First-principles data

SevenNet-l3i5 (machine-learned potential) gives a neutral Si vacancy in BaGa2Si2 in Cmcm (30-atom cell, from the pure elements) a formation energy of 0.70 eV. PBEsol+SOC predicts that Y3CeS6 (0 1 0) in P2_1/m, monoclinic (film 3.9 angstroms in thickness) has a theoretical band gap of 0.00 eV. HISS gives CuNiCo (1 1 0) in P4mm, tetragonal (film 5.2 angstroms in thickness) (remark: doubtful: it includes the strain energy of another functional's geometry) a surface energy of 1.12 J/m². r2SCAN gives a neutral Bi-on-Ga antisite in In6GaBi in P4/mmm (32-atom cell, from the pure elements) (remark: doubtful) a formation energy of 0.22 eV.